{"compound": "amorphous In-Ga-Zn oxide (In:Ga:Zn = 5:1:3)", "system": "Zn atom (bonded to 4 O; 2.87 Å from the defect) at an O vacancy (charge 0; the missing O was bonded to 2 In and 2 Zn; nearest metals Zn at 1.5 Å, In at 1.9 Å, In at 2.0 Å, Zn at 2.9 Å and Zn at 3.5 Å)", "method": "r2SCAN meta-GGA", "remark": "not checked against measurements; a learned potential made the glass; the structure isn't a minimum in HSE06; with the core hole its sign may differ", "Zn 1s XPS binding energy shift (initial-state approximation) referenced to the mean of all Zn sites in the defect-free film [eV]": 0.23, "defect-induced initial-state shift in the Zn 1s binding energy of the same atom [eV]": 0.06}
{"compound": "Ru", "space_group": "Fm-3m, no. 225", "system": "in uniaxial strain normal to (100), lateral lattice held", "method": "RPBE", "true stress at 1.2% tensile strain [GPa]": 5.14, "true stress at 3% tensile strain [GPa]": 12.1, "true stress at 6% tensile strain [GPa]": 22.4}
{"compound": "RhCl(PF3)2* → Rh(PF3)2* + Cl* on Rh(211) already carrying 5.6 × 10¹⁴ Al adatoms/cm²", "system": "1.78 nm² cell", "method": "harmonic transition-state theory on rev-vdW-DF2", "remark": "this method missed its lab check on clean surfaces' barriers; an adsorbed state may be short-lived; it may split as it lands; may be too fast, as any rise to the separated fragments isn't counted", "log₁₀ of the forward rate constant k_f (s⁻¹) at 200 °C": 12.2, "log₁₀ of the forward rate constant k_f (s⁻¹) at 300 °C": 12.2, "log₁₀ of the forward rate constant k_f (s⁻¹) at 400 °C": 12.3}
{"compound": "RhSi", "space_group": "Pnma", "system": "dissolved In, rich limits set by the pure elements or spontaneous vacancies, ignoring other compounds", "method": "PBEsol on r2SCAN geometries", "remark": "the same calculation in r2SCAN missed its lab check", "Q (V_Si mechanism, equilibrium, Rh-rich, from the most stable site) [eV]": 2.47, "Q (V_Si mechanism, equilibrium, Si-rich, from the most stable site) [eV]": 4.96}
{"compound": "interstitial hydrogen in amorphous indium gallium tin oxide (In:Ga:Sn = 4:1:1)", "system": "Fermi level at the conduction band minimum, against ½H2", "method": "HSE06 (relaxed in HSE06)", "remark": "a learned potential made the glass; not checked against measurements; some of its traps are shallow in r2SCAN, and may ionise in a larger cell", "standard deviation of the defect formation energy across sites (q = -1) [eV]": 0.63}
{"compound": "tetragonal SrTiO3", "space_group": "I4/mcm", "system": "Co on Ti's site, charge -2, spin 3/2, about Ci symmetry", "method": "PBEsol on HSE06 geometries", "remark": "some of the distortion may be the host's own", "total spin population on the Co atoms [electrons]": 2.59, "total spin population on the O atoms [electrons]": 0.45, "total spin population on the Sr atoms [electrons]": -0.01, "total spin population on the Ti atoms [electrons]": -0.03}
{"compound": "the gas-phase ligand exchange Hf(N(CH3)2)4 + Si2H6 → HfH(N(CH3)2)3 + CH3N(CH3)SiH2SiH3", "method": "PBE0-D3(BJ)//ωB97X-D3(BJ)", "remark": "not checked against measurements", "Δ_rH(298 K) [kJ/mol]": 55.1}
{"compound": "bare Mo(110)", "system": "C atom (bonded to 3 H and N; one of 4 alike) of intact adsorbed Hf(NEtMe)4, coverage 0.65 per nm²", "method": "r2SCAN+rVV10", "minimum bond distance r_min(C–H) [Å]": 1.09, "maximum C–H bond length [Å]": 1.10, "r(C-N) [Å]": 1.47, "vertical position with respect to the top non-H surface atom prior to adsorption [Å]": 2.9}
{"compound": "free-standing (011) slab of nonpolar orthorhombic (Pbcn) Hf0.5Zr0.5O2 with 8 cation layers", "system": "indexed on a 4.9 × 5.7 × 5.2 Å cell, Hf and Zr in alternate planes, with 2 H2O taken up on each face per 38 Å² cell", "method": "LDA on r2SCAN+rVV10 geometries", "remark": "not checked against measurements; it may have no barrier to the lower form; sensitive to the arrangement of H; only metastable", "magnitude of the vacuum-level step across the film [eV]": 0.12}
{"compound": "GaN", "space_group": "P63mc, no. 186", "system": "B on Ga's site at the threading edge (a-type) dislocation, Burgers vector 1/3⟨11-20⟩, line along [0001], glide plane (1-100), core structure: 8 ring, one defect per 10.4 Å of line", "method": "r2SCAN meta-GGA", "remark": "this method missed its lab check in Si", "binding energy to the dislocation (positive = attractive) at a Fermi level 0.5 eV above the VBM [eV]": 3.69, "binding energy to the dislocation (positive = attractive) at a Fermi level 2.03 eV above the VBM [eV]": 3.69}
{"compound": "wurtzite AlN", "system": "O incorporated on the N sublattice neighboring Zr incorporated on the Al sublattice, charge +1, spin 1/2, about Cs symmetry, nucleus: O with 3 Al at 1.88 to 1.92 Å and 1 Zr at 2.20 Å, part of the defect, 2.2 Å from the atom with the most spin", "method": "r2SCAN on HSE06 geometries", "remark": "in a test radical the isotropic part was over 25% off the all-electron value", "¹⁷O Fermi contact term [MHz]": -11.5, "¹⁷O dipolar hyperfine coupling T (A∥ = a_iso + 2T) [MHz]": -5.84}
{"compound": "Pd2Si", "space_group": "P-62m, no. 189", "system": "Fe incorporated on the Si sublattice, the lowest of the inequivalent sites", "method": "optB86b-vdW on r2SCAN geometries", "remark": "not checked against measurements", "solution energy of Fe relative to bulk Fe and bulk Si [eV]": 2.19}